Calculated properties

hexagonal Au2 Ga1 Mg1 [P6<sub>3</sub>/mmc], (10-10) face, 3.8 Å film | MGGAC (remark: doubtful) | vacuum work function 4.2 eV
orthorhombic Ru1 V2 [Cmcm], (001) face, 10.5 Å film | r2SCAN | vacuum work function 4.7 eV
Mg1 S3 Y2, (100) thin film, about 8 Å thick ({110} on the underlying cubic axes), with La for the outermost Y | r2SCAN | vacuum work function 2.1 eV
rhombohedral Ba1 Pt3 [R-3m], (10-10) face, 3.9 Å film | HSE12s | vacuum work function 2.9 eV
Fe1 O6 Pd2, 2D sheet | r2SCAN | vacuum work function 7.2 eV
rhombohedral La2 P1 Pd6 [R-3m], (0001) face, 22.6 Å film | rev-vdW-DF2 | vacuum work function 4.4 eV
monoclinic S5 Se3 Sn2 V2 [Cm], 2D sheet, 2 layers | r²SCAN+D3(BJ) | vacuum work function 5.9 eV
tetragonal Cr2 N2 Ti1 W1 [P4mm], (110) face, 8.3 Å film | r2SCAN | vacuum work function 3.9 eV
tetragonal Ga4 Sr1 Y1 [I-4m2], (100) face, 8.4 Å film | PBEsol | vacuum work function 3.7 eV
W2Rh3Zn [P4/mmm], (110) surface, 3.9 Å film | r²SCAN+SOC | vacuum work function 4.7 eV
trigonal Ba1 Ge1 In1 [P3m1], (11-20) face, 11.4 Å film | r2SCAN | vacuum work function 3.5 eV
Mg2Rh [P-62m], (10-10) surface, 12.9 Å film | HSE06 | vacuum work function 3.6 eV